amorphous HfAl2O5, reaction Hf-O + NH3 → Hf-NH2 + H-O of one molecule with one Hf-O bond, at one 1.96 Å bond picked for a low product, with the attacked Hf bonded to 6 O, and the leaving O to 2 Hf at an angle of 139° to the bond, at the transition state by r2SCAN+rVV10 (remark: a learned potential made the glass; other bonds change too; leaves out any barrier to the bond's final parting) -> Bader charge of the attacked Hf 2.61 e, Bader charge of the leaving O -1.41 e, Bader charge of the molecule's N -1.52 e, Bader charge of the transferred H 0.54 e
amorphous Hf2Si2O5N2, reaction Hf-O + NH3 → Hf-NH2 + H-O of one molecule with one Hf-O bond, at one 2.03 Å bond picked as typical, with the attacked Hf bonded to 5 O and 1 N, and the leaving O to 1 Si and 2 Hf at angles of 84° and 131° to the bond, with the molecule beside it, before it reacts by r2SCAN+rVV10 (remark: a learned potential made the glass; other bonds change too) -> Bader charge of the attacked Hf 2.62 e, Bader charge of the leaving O -1.50 e, Bader charge of the molecule's N -1.25 e, Bader charge of the transferred H 0.46 e
vitreous HfSiO4, reaction Hf-O + CH3OH → Hf-OCH3 + H-O of one molecule with one Hf-O bond, at one 1.98 Å bond picked for a low transition state, with the attacked Hf bonded to 6 O, and the leaving O to 1 Si and 1 Hf at an angle of 142° to the bond, at the transition state by r2SCAN+rVV10 (remark: a learned potential made the glass; other bonds change too; the attacked bond doesn't fully break; a higher saddle may lie on the way) -> Bader charge of the attacked Hf 2.67 e, Bader charge of the leaving O -1.48 e, Bader charge of the molecule's O -1.23 e, Bader charge of the transferred H 0.63 e